Calculated properties

Rb2ZnI4 in P2_1/m, (11-2) surface plane
functional: r2SCAN meta-GGA
specific surface energy: 0.11 J m⁻²

MgPtCdGa in P-3m1, (01-11) surface plane
functional: r2SCAN meta-GGA
specific surface energy: 1.12 J m⁻²